Calculated properties

| Compound | Symmetry | Case | Theory | Remark | HSE06 hole injection barrier from GaN [eV] |
|---|---|---|---|---|---|
| barium stannate | C2/c | (10$\bar{1}$) surface plane | band alignment (HSE06, as a correction to r2SCAN) | about 1.1 eV less on a face of like energy | 1.18 |